crystal  symmetry  case  functional  remark  ionization potential (IP) [eV]  observed
rhombohedral InSe  R3m, #160  sheet, 3-layer stack  optB88-vdW  -  5.71  -
moganite (SiO₂)  -  (001) facet, t_film = 13.7 Å  AM05  -  6.69  SiO2 (amorphous): ionisation energy 9.4 eV
tetragonal InScY₂N₄(100) slab  I4̄m2, #119  t_film = 7.2 Å  LDA  -  4.04  -
trigonal AlInN₂(112̄0) slab  P3m1, #156  t_film = 5.0 Å  PBEsol  -  5.25  -
2H-SnS₂  P3̄m1, #164  sheet, 2-layer stack  optB86b-vdW  -  6.85  SnS2 (P-3m1): ionisation energy 6.44 eV (single crystal, 300 K, slight surface contamination, possible band bending, XPS)
MoO3  -  sheet  PBE  -  8.46  -
rhombohedral BiSbS₃  R3m, #160  sheet, 2-layer stack  PBE0@PBE  doubtful  6.38  -
tetragonal Cd₃STe₂(100) slab  I4̄m2, #119  t_film = 6.8 Å  LDA  -  5.52  -
BCT-ZnO(110) slab  -  t_film = 13.7 Å  r2SCAN  -  6.06  ZnO (P63mc): ionisation energy 8 eV (approximate)
RuS2  Pnnm  (001) surface, 19.8 Å film  HSE06@PBE  -  5.45  -
β-Ge3N4  P63/m  (0001) surface, 6.2 Å film  PBE+D3(BJ)  -  6.18  -
BiSbSe2Te  -  sheet  PBE  -  5.57  -
trigonal BGaAlSb₃(112̄0) slab  P3m1, #156  t_film = 8.3 Å  PBEsol  -  4.70  -
trigonal Ga₂TeSe  P3m1, #156  sheet, 1L  r2SCAN  doubtful  5.72  -
rhombohedral Bi₂Te₂Se  R3̄m, #166  sheet, 3-layer stack  r2SCAN+D3(BJ)  -  5.10  -
monoclinic AlGa₃As₂P₂(010) slab  Cm, #8  t_film = 9.8 Å  r2SCAN+D3(BJ)-ATM  -  5.46  -